Li$_{4}$Sc$_{2}$TaNbS$_{8}$ (C2/m, #12) / DFT (PBE) / mean atomic volume 16.9 Å^3/atom
BaSrLiReO$_{6}$ (F$\bar{4}$3m, #216) / SevenNet-l3i5 (machine-learned potential) / Debye temperature from elastic wave velocities 361.4 K
SnPtS$_{2}$Se$_{2}$ (P2/m, #10), isolated sheet, 1 monolayer / HSE06@PBE / computed direct gap E$_{g}$,dir 2.259 eV
ZrRuN$_{2}$ (11$\bar{2}$0) surface (R$\bar{3}$m, #166), 9.9 Å thick layer / DFT (PBE) / average nearest-neighbor distance 2.132 Å / slab thickness d between the centres of the outermost atoms 8.248 Å / shortest interatomic distance d$_{min}$ 2.091 Å
In$_{3}$GaAs$_{2}$Sb$_{2}$ (Fmm2, #42) / PET-MAD-S 1.6 (machine-learned potential) / mean atomic volume 30.0 Å^3/atom
CuZn (R$\bar{3}$m, #166) / DFT (PBEsol) / a 2.625 Å / lattice constant c 12.49 Å / mass density 8.617 g/cm3 / average nearest-neighbor distance 2.575 Å / shortest interatomic distance d$_{min}$ 2.575 Å; vs experiment: CuZn (zhanghengite, Pm-3m): density = 8.32 g/cm³ (calculated from X-ray cell)
Fe$_{2}$CoPd (P4/mmm, #123) / BLYP / magnetic moment per atom 1.92 μ_B/atom
InGaAsBi (R3m, #160), neutral V$_\text{Bi}$ defect, supercell size: 28 atoms / DFT (PBE) / average nearest-neighbor outward relaxation at the defect site -0.306 Å / largest displacement magnitude among host-lattice atoms 0.629 Å
ScGaYAlN$_{4}$ (Pm, #6), neutral V$_\text{N}$ defect (next to 2 Ga, 1 Sc and 1 Y), 32-atom cell, chemical potentials of the pure elements / r²SCAN+D3(BJ)-ATM (remark: doubtful: it includes the strain energy of another functional's geometry) / formation energy E$_{f}$ 3.26 eV
Sc$_{2}$AlN$_{3}$ (001) surface (Cmcm, #63), 8.7 Å thick layer / LAK / ionization potential (IP) 3.76 eV
HfTi$_{2}$NbN$_{4}$ (P3m1, #156), Mo$_\text{Ti}$ defect (site 1 of 2), 1 in every 8 substituted / DFT (PBE) / energy of substitution 2.61 eV
Ru$_{4}$Ge$_{3}$Si (R3, #146), Co$_\text{Ru}$ defect (next to 6 Ge, 6 Ru and 1 Si), 1 in every 16 substituted / DFT (r2SCAN) (remark: doubtful: the moment doesn't fit the electron count, so bands are partly filled on this k-mesh) / total spin moment per cell 1.527 μB / maximum local spin moment 1.344 μB
W$_{2}$MoSi$_{6}$ (Fmmm, #69), Nb$_\text{W}$ defect, 1 in every 6 substituted / DFT (PBE) / a 4.568 Å / b-axis length 7.910 Å / lattice constant c 13.71 Å / average nearest-neighbor distance at the 10-coordinate dopant site 2.646 Å / ΔV$_{atom}$/V$_{atom}$ 0.839 %
BaAgNiP$_{2}$ (I$\bar{4}$m2, #119) / DFT (PBEsol) / electronic density of states near the Fermi level (within about 0.2 eV) 0.627 states/eV per atom
C40 NbSi2 (P6222), (0001) surface, 8.8 Å film / DFT (PBE) / work function 4.08 eV; vs experiment: NbSi2 (P6222): work function = 4.19 eV (298 K)
MoPb$_{2}$ (0001) surface (P6$_{2}$22, #180), 12.6 Å thick layer / DFT (PBEsol) / work function 4.18 eV